First-principles data

PET-OMAD-S (machine-learned potential) run on orthorhombic Ca3LaS4 in Cmmm, #65 finished: heat of formation = -2.2 eV/atom
DFT (r2SCAN) run on rhombohedral LiTi2C in R-3m, #166 finished: heat of formation = -0.5 eV/atom